Calculated properties

extra O atom at an interstitial site near the amorphous Al2O3/amorphous InGaZn4O7 interface (2.3 Å into the amorphous Al2O3 from interface 2, bonded to 3 Al at charge 0, bonded to 3 Al at charge -2) was studied in TASK (remark: one site in one model; shallow levels aren't counted; the defect moves or rebonds away from this site), where its most stable defect charge state with the Fermi energy at the amorphous InGaZn4O7 valence-band edge equals 0.00 e and its stable charge state at the CBM of amorphous InGaZn4O7 equals -2 e.